bare α-Al2O3(0001), surface Al atom (bonded to 3 O, and to Cl of the adsorbate; 0.4 Å above the adsorbate-free surface's top heavy atom; Al-O 1.69 to 1.84 Å, Al-adsorbate Cl 2.28 Å; one of 2 alike) beside the adsorbed product of the step SiCl3* → SiCl2* + Cl* (earlier: Si2Cl6 dissociates at its bond to SiCl3; SiCl3 = trichlorosilyl), coverage 0.73 per nm² by r2SCAN ΔSCF on r2SCAN+rVV10 geometries (remark: its lab check passed, but had no case like this; the product may have lower forms) -> core-level Al 2p3/2 binding-energy shift (relative to the substrate's own line) 0.86 eV, initial-state part of the Al 2p3/2 shift (relative to the substrate's own line) 0.61 eV, final-state (screening) part of the Al 2p3/2 shift (relative to the substrate's own line) 0.25 eV
AlN(0001), with three F for every four top Al atoms, surface Al atom (bonded to 3 N, and to O of the adsorbate; 1.7 Å below the adsorbate-free surface's top heavy atom) beside intact adsorbed EtOH, coverage 1.00 per nm² by r2SCAN ΔSCF on r2SCAN+rVV10 geometries (remark: its lab check passed, but had no case like this; the slab has an unscreened polarization field; the slab's own field lowers the top's lines by roughly 0.55 eV against the substrate's; a bond of the surface opens) -> core-level Al 2p3/2 binding-energy shift (relative to the substrate's own line) 0.29 eV, initial-state part of the Al 2p3/2 shift (relative to the substrate's own line) 0.04 eV